First-principles data

Crystal, Space group, Theory, Remark, Maximum zone-center phonon frequency (no LO-TO splitting) [cm^-1]
Al3CuSi2Y3, P-62m, PET-OMAD-S (machine-learned potential), without LO-TO splitting, 310
ordered Sn0.25Ge0.625Si0.125, P3m1, PET-OMat-S (machine-learned potential), without LO-TO splitting, 360
AlCZr2 MAX phase, -, PET-OMat-S (machine-learned potential), without LO-TO splitting, 567
Ca3AlN, Pm-3m, DFT-r2SCAN, without LO-TO splitting, 293